{"compound": "F2MnNiO2(110) slab", "space_group": "P2/c", "system": "outermost layer F, subsurface O, from the bulk band edges", "method": "r2SCAN+U", "conduction band minimum below the vacuum level [eV]": 5.3}
{"compound": "Br2FLa2N", "space_group": "Ibam", "system": "Er_La, growth conditions most conducive to defect formation", "method": "r2SCAN with HSE06 band edges", "defect formation energy at the valence band maximum (q = 0) [eV]": 0.46}
{"compound": "Cu3Sn(130) slab", "space_group": "Cmcm", "system": "outermost layer half a layer of Sn, subsurface half a layer of Cu, Cu, Cu, 2 Cu and 2 Sn", "method": "r2SCAN", "work function φ [eV]": 4.5}
{"compound": "scheelite-type calcium selenate", "system": "C_O", "method": "r2SCAN with HSE06 band edges", "unpaired electron count at charge +4": 0.00, "unpaired electron count at charge +2": 0.00, "unpaired electron count at charge +1": 1, "unpaired electron count at charge 0": 0.00}
{"compound": "CaNiO3", "space_group": "P63mc", "method": "r2SCAN", "heat of formation [eV per atom]": -1.9}
{"compound": "Ba4O19Sb6", "space_group": "I23", "system": "C_O, Wyckoff site 24f, x = 0.02, y = 0.29, z = 0.66", "method": "HSE06", "transition level (+4/+2) above E_v [eV]": 0.20, "transition level (+4/+2) below E_c [eV]": 2.58, "double donor level (+2/+1) above E_v [eV]": 1.67, "double donor level (+2/+1) below E_c [eV]": 1.11}
{"compound": "Cd5TeS4", "space_group": "I-4m2", "system": "(001) surface, ending in half a plane of Cd over S, Cd, S, Cd, S, Cd and S, from the bulk band edges", "method": "HSE06", "valence band maximum below the vacuum level [eV]": 5.6}
{"compound": "H-type lanthanum pyrosilicate", "system": "O_i", "method": "r2SCAN with HSE06 band edges", "unpaired electron count at charge +2": 0.00, "unpaired electron count at charge +1": 1, "unpaired electron count at charge 0": 0.00, "unpaired electron count at charge -2": 0.00}